Computed values

SrRhBi [Pnma] was studied in r²SCAN+rVV10, where its abs. cross section per particle volume (small sphere in water, 400–700 nm) equals 21 μm²/μm³ and its abs. cross section per particle volume (small sphere in water, 700–1350 nm) equals 10 μm²/μm³.

Within r²SCAN, NaHg6Tl [P4/mmm] is found to have an abs. cross section per particle volume (small sphere in water, 400–700 nm) of 16 μm²/μm³ and an abs. cross section per particle volume (small sphere in water, 700–1350 nm) of 6.7 μm²/μm³.